compound; symmetry; system; functional; remark; result
Mg3TiRh4; R-3m; -; PET-MAD-S 1.6 (machine-learned potential); without LO-TO splitting; highest optical phonon frequency at Γ 321 cm^-1
InTaO₄; I4₁/a; lattice fixed to that of BiTaO₄; HSE; -; calculated E_gap 3.8 eV